First-principles data

| Crystal | Symmetry | Functional | Unscreened intraband plasma energy [eV] | Smallest principal Drude plasma energy ħω_p [eV] | First (lowest) plasmon energy [eV] | Total solar absorptance of an opaque surface [%] | Daylight transmission at 10 nm thickness [%] | Width of the photon-energy range with hyperbolic dispersion [eV] |
|---|---|---|---|---|---|---|---|---|
| tetragonal Sc2TiPtN | P4/mmm, No. 123 | DFT-r2SCAN | 3.50 | 1.89 | 12.87 | 50 | 31 | 0.00 |